DFT results

We ran r²SCAN on tetragonal TiAlSbO6 (P42nm) and found that its volume is 10.3 Å³ per atom.

When Li6Nb5WOF35 (P1) is calculated with optB86b-vdW, the volume is 12.2 Å³ per atom.

We ran r²SCAN on orthorhombic ScInAl2O6 (scandium indium aluminum oxide) (Pmc21) and found that its volume is 9.5 Å³ per atom.

We ran r²SCAN on Ta3Co2Pd2 (I4/mmm) (no spin) and found that its volume is 14.6 Å³ per atom.